PBE0-D3(BJ) on r²SCAN+rVV10 geometries predicts that one N2 molecule in silicon-rich hydrogenated amorphous silicon nitride (SiN:H) with 13% H (modelled as Si52N56H16) (remark: not checked against measurements; the glass is a bond-switching model; for the intact gas, which may also react with the glass) has a solution energy E_sol at the lowest-energy site (gas-phase reference, negative = bound, median over 5 simulation cells) of -0.04 eV.
rev-vdW-DF2 on r²SCAN+rVV10 geometries predicts that one Ne atom in amorphous Al2SiO5 (remark: not checked against measurements; a learned potential made the glass; in some cells counted from a lower form of the glass) has a solution energy E_sol at the lowest-energy site (gas-phase reference, negative = bound, median over 5 simulation cells) of 0.07 eV.
r²SCAN on r²SCAN+rVV10 geometries predicts that one H2 molecule in a-GeO2 (remark: not checked against measurements; a learned potential made the glass) has a solution energy E_sol at the lowest-energy site (gas-phase reference, negative = bound, median over 5 simulation cells) of -0.06 eV.
PBE0-D3(BJ) on r²SCAN+rVV10 geometries predicts that one Ne atom in a-Ta2O5 (remark: not checked against measurements; a learned potential made the glass) has a solution energy E_sol at the lowest-energy site (gas-phase reference, negative = bound, median over 5 simulation cells) of 0.02 eV.
PBE0-D3(BJ) on r²SCAN+rVV10 geometries predicts that one triplet O2 molecule in a-ZrSiO4 (remark: not checked against measurements; a learned potential made the glass; the search can miss sites where the gas takes an electron or reacts) has a solution energy E_sol at the lowest-energy site (gas-phase reference, negative = bound, median over 5 simulation cells) of 0.18 eV.
PBE0-D3(BJ) on r²SCAN+rVV10 geometries predicts that one Kr atom in a-HfAl2O5 (remark: not checked against measurements; a learned potential made the glass; in some cells counted from a lower form of the glass) has a solution energy E_sol at the lowest-energy site (gas-phase reference, negative = bound, median over 5 simulation cells) of 1.65 eV.
PBE0-D3(BJ) on r²SCAN+rVV10 geometries gives one triplet O2 molecule in a-Y2Si2O7 (remark: not checked against measurements; a learned potential made the glass; the search can miss sites where the gas takes an electron or reacts) a solution energy E_sol at the lowest-energy site (gas-phase reference, negative = bound, median over 5 simulation cells) of 0.43 eV.